Calculated properties

When the (211) surface of Mo8ClF47 in I4mm is calculated with r2SCAN+rVV10, the E_surf is 0.02 J m-2.
When the (101) surface plane of LiInO2 (lithium indate) in I4_1/amd is calculated with r2SCAN, the E_surf is 0.94 J m-2.
When the (10-1) surface plane of ScV3O9 in C2/c is calculated with r2SCAN, the E_surf is 0.71 J m-2.
We ran r2SCAN on the (112) surface plane of NdGaSb2 in I-42d and found that its E_surf is 0.68 J m-2.
When the (151) surface plane of HfGaGe in Cmcm is calculated with r2SCAN, the E_surf is 1.32 J m-2.
We ran r2SCAN+rVV10 on the (111) surface of LaScSi3 in Cmcm and found that its E_surf is 1.09 J m-2.
We ran r2SCAN on the (0001) surface of Ra2Ba3Ta4O15 in P-3m1 and found that its E_surf is 0.59 J m-2.
We ran r2SCAN on the (131) surface plane of ZrNb5C6 in C2/m and found that its E_surf is 1.59 J m-2.
When the (01-15) surface plane of Rb6PdGe2 in R-3m is calculated with PBEsol, the E_surf is 0.21 J m-2.
We ran r2SCAN on the (10-10) surface plane of Zr6ZnTe2 in P-62m and found that its E_surf is 1.34 J m-2.
When the (111) surface plane of PtZnSb in F-43m is calculated with r2SCAN, the E_surf is 0.76 J m-2.
When the (22-1) surface of GaB15As8P8 in C2 is calculated with r2SCAN (remark: may be polar), the E_surf is 1.61 J m-2.
When the (11-22) surface plane of SrCdSbH in P3m1 is calculated with r2SCAN+rVV10, the E_surf is 0.71 J m-2.
We ran PBEsol on the (001) surface of Th2Tl in I4/mcm and found that its E_surf is 1.23 J m-2.
We ran r2SCAN+U on the (310) surface plane of CuMn2O5 in C2/c and found that its E_surf is 1.22 J m-2.
We ran r2SCAN on the (111) surface plane of Mn3Ga in I4/mmm and found that its E_surf is 1.58 J m-2.